Simulation summary

[r2SCAN+rVV10] wurtzite AlN with Hf on 6.25% of the cation sites and compensating vacancies on 2.08% of the cation sites, (0001) film at -3% biaxial strain, one quasi-random Al44Hf3N48 cell (remark: not checked against measurements): static permittivity perpendicular to c (at fixed strain) = 7.98, static permittivity along c (at fixed strain) = 9.49
[DFT-r2SCAN] wz-AlN with Sc on 16.7% of all cation sites, ordered into alternate cation layers along c, unstrained Al40Sc8N48 supercell: static permittivity perpendicular to c (at fixed strain) = 8.72, static permittivity along c (at fixed strain) = 10.51
[DFT (LDA)] Nd-substituted wurtzite GaN (16.7% cation-site substitution), zero stress, one Ga40Nd8N48 special quasirandom structure (SQS) (remark: not checked against measurements): static permittivity perpendicular to c (at fixed strain) = 11.81, static permittivity along c (at fixed strain) = 13.57
[r2SCAN+rVV10] Y-substituted wurtzite GaN (16.7% cation-site substitution), (0001)-oriented film at +1% biaxial strain, single Ga40Y8N48 special quasirandom structure (remark: not checked against measurements): static permittivity perpendicular to c (at fixed strain) = 10.90, static permittivity along c (at fixed strain) = 12.94
[DFT (LDA)] wurtzite AlN with B on 25% of the cation sites, with the dopants confined to every second basal plane, stress-free, Al36B12N48 cell: static permittivity perpendicular to c (at fixed strain) = 9.40, static permittivity along c (at fixed strain) = 9.94
[DFT (LDA)] Hf-doped wurtzite Al0.75Sc0.25N with Hf on 6.25% of cation sites and charge-compensating vacancies on 2.08% of cation sites, zero stress, one Al32Sc12Hf3N48 special quasirandom structure (SQS): static permittivity perpendicular to c (at fixed strain) = 9.84, static permittivity along c (at fixed strain) = 15.78
[DFT-r2SCAN] (Zn, Si)-codoped w-GaN with Zn on 4.17% and Si on 4.17% of cation sites, zero stress, one Ga44Zn2Si2N48 special quasirandom structure (SQS) (remark: not checked against measurements): static permittivity perpendicular to c (at fixed strain) = 9.69, static permittivity along c (at fixed strain) = 10.70
[DFT-PBEsol] wurtzite Al0.75Sc0.25N with Hf on 2.08% of the cation sites and C on 2.08% of the anion sites, stress-free, one quasi-random Al35Sc12HfCN47 cell: static permittivity perpendicular to c (at fixed strain) = 9.74, static permittivity along c (at fixed strain) = 13.74
[r2SCAN+rVV10] In-substituted wurtzite AlN (25% cation-site substitution), zero stress, one Al36In12N48 special quasirandom structure (SQS): static permittivity perpendicular to c (at fixed strain) = 8.75, static permittivity along c (at fixed strain) = 10.15
[DFT-r2SCAN] B-substituted wurtzite Al0.75Sc0.25N (8.33% cation-site substitution), (0001)-oriented film at 0% biaxial strain, single Al32Sc12B4N48 special quasirandom structure (remark: not checked against measurements): static permittivity perpendicular to c (at fixed strain) = 9.72, static permittivity along c (at fixed strain) = 12.16
[DFT-r2SCAN] wurtzite Al0.83Sc0.17N with Gd on 16.7% of the cation sites, stress-free, one quasi-random Al32Sc8Gd8N48 cell: static permittivity perpendicular to c (at fixed strain) = 10.31, static permittivity along c (at fixed strain) = 13.03
[DFT-r2SCAN] B-substituted wurtzite AlN (8.33% cation-site substitution), (0001)-oriented film at +1% biaxial strain, single Al44B4N48 special quasirandom structure (remark: not checked against measurements): static permittivity perpendicular to c (at fixed strain) = 8.44, static permittivity along c (at fixed strain) = 9.78
[r2SCAN+rVV10] (Ca, Zr)-codoped w-GaN with Ca on 16.7% and Zr on 16.7% of cation sites, zero stress, one Ga32Ca8Zr8N48 special quasirandom structure (SQS) (remark: not checked against measurements): static permittivity perpendicular to c (at fixed strain) = 11.59, static permittivity along c (at fixed strain) = 14.35
[DFT-r2SCAN] Sc-substituted wurtzite AlN (12.5% cation-site substitution), zero stress, one Al42Sc6N48 special quasirandom structure (SQS): static permittivity perpendicular to c (at fixed strain) = 8.42, static permittivity along c (at fixed strain) = 10.41
[r2SCAN+rVV10] Y-substituted wurtzite Al0.67Sc0.33N (16.7% cation-site substitution), (0001)-oriented film at +1% biaxial strain, single Al24Sc16Y8N48 special quasirandom structure (remark: not checked against measurements): static permittivity perpendicular to c (at fixed strain) = 10.79, static permittivity along c (at fixed strain) = 17.03
[DFT-r2SCAN] (Li, Sc)-codoped w-ZnO with Li on 16.7% and Sc on 16.7% of cation sites, zero stress, one Zn32Li8Sc8O48 special quasirandom structure (SQS) (remark: not checked against measurements): static permittivity perpendicular to c (at fixed strain) = 9.09, static permittivity along c (at fixed strain) = 13.80
[r2SCAN+rVV10] AlN in the B4 (wurtzite) structure, (0001) epitaxial film, in-plane biaxial strain -1% (remark: not checked against measurements): static permittivity perpendicular to c (at fixed strain) = 7.59, static permittivity along c (at fixed strain) = 8.97
[DFT-r2SCAN] B-substituted wurtzite AlN (6.25% cation-site substitution), zero stress, one Al45B3N48 special quasirandom structure (SQS): static permittivity perpendicular to c (at fixed strain) = 8.11, static permittivity along c (at fixed strain) = 9.47
[DFT-PBEsol] wurtzite AlN with Mg on 8.33% of the cation sites and Zr on 8.33% of the cation sites, (0001) film at -1% biaxial strain, one quasi-random Al40Mg4Zr4N48 cell (remark: not checked against measurements): static permittivity perpendicular to c (at fixed strain) = 9.02, static permittivity along c (at fixed strain) = 11.61
[DFT (LDA)] La-doped wurtzite Zn0.67Mg0.33O with La on 8.33% of cation sites and charge-compensating vacancies on 4.17% of cation sites, zero stress, one Zn26Mg16La4O48 special quasirandom structure (SQS) (remark: not checked against measurements): static permittivity perpendicular to c (at fixed strain) = 10.65, static permittivity along c (at fixed strain) = 11.64
[DFT (LDA)] (Be, Ge)-codoped w-AlN with Be on 12.5% and Ge on 12.5% of cation sites, zero stress, one Al36Be6Ge6N48 special quasirandom structure (SQS): static permittivity perpendicular to c (at fixed strain) = 8.81, static permittivity along c (at fixed strain) = 10.29
[DFT-PBEsol] Lu-substituted wurtzite AlN (33.3% cation-site substitution), (0001)-oriented film at +2% biaxial strain, single Al32Lu16N48 special quasirandom structure (remark: not checked against measurements): static permittivity perpendicular to c (at fixed strain) = 10.16, static permittivity along c (at fixed strain) = 14.49
[r2SCAN+rVV10] Zn-substituted wurtzite BeO (50% cation-site substitution), zero stress, one Be24Zn24O48 special quasirandom structure (SQS) (remark: not checked against measurements): static permittivity perpendicular to c (at fixed strain) = 8.49, static permittivity along c (at fixed strain) = 9.27, optical permittivity perpendicular to c = 3.54, optical permittivity along c = 3.62
[DFT (LDA)] wurtzite GaN with Mg on 25% of the cation sites and Ta on 12.5% of the cation sites, stress-free, one quasi-random Ga30Mg12Ta6N48 cell (remark: not checked against measurements): static permittivity perpendicular to c (at fixed strain) = 10.61, static permittivity along c (at fixed strain) = 12.41
[r2SCAN+rVV10] La-substituted wurtzite Al0.75Sc0.25N (16.7% cation-site substitution), (0001)-oriented film at +1% biaxial strain, single Al28Sc12La8N48 special quasirandom structure (remark: not checked against measurements): static permittivity perpendicular to c (at fixed strain) = 12.89, static permittivity along c (at fixed strain) = 16.50
[DFT-PBEsol] wurtzite AlN with Be on 8.33% of the cation sites and O on 8.33% of the anion sites, stress-free, one quasi-random Al44Be4N44O4 cell: static permittivity perpendicular to c (at fixed strain) = 8.45, static permittivity along c (at fixed strain) = 9.90
[r2SCAN+rVV10] Si-doped wurtzite Al0.75Sc0.25N with Si on 6.25% of cation sites and charge-compensating vacancies on 2.08% of cation sites, (0001)-oriented film at -1% biaxial strain, single Al32Sc12Si3N48 special quasirandom structure (remark: not checked against measurements): static permittivity perpendicular to c (at fixed strain) = 9.15, static permittivity along c (at fixed strain) = 11.85
[r2SCAN+rVV10] (Li, Hf)-codoped w-AlN with Li on 2.08% and Hf on 4.17% of cation sites, zero stress, one Al45Hf2LiN48 special quasirandom structure (SQS): static permittivity perpendicular to c (at fixed strain) = 8.06, static permittivity along c (at fixed strain) = 9.84
[DFT-r2SCAN] Mg-substituted wurtzite ZnO (66.7% cation-site substitution), (0001)-oriented film at +1% biaxial strain, single Mg32Zn16O48 special quasirandom structure (remark: not checked against measurements): static permittivity perpendicular to c (at fixed strain) = 6.31, static permittivity along c (at fixed strain) = 7.77
[r2SCAN+rVV10] wurtzite AlN with Si on 6.25% of the cation sites and compensating vacancies on 2.08% of the cation sites, (0001) film at +1% biaxial strain, one quasi-random Al44Si3N48 cell (remark: not checked against measurements): static permittivity perpendicular to c (at fixed strain) = 8.09, static permittivity along c (at fixed strain) = 9.51
[DFT (LDA)] (Mg, Zr)-codoped w-AlN with Mg on 16.7% and Zr on 16.7% of cation sites, zero stress, one Al32Mg8Zr8N48 special quasirandom structure (SQS): static permittivity perpendicular to c (at fixed strain) = 9.86, static permittivity along c (at fixed strain) = 13.53
[DFT (LDA)] wurtzite GaN with 4.17% of the anions replaced by P, unstrained Ga48P2N46 supercell (remark: not checked against measurements): static permittivity perpendicular to c (at fixed strain) = 10.08, static permittivity along c (at fixed strain) = 11.26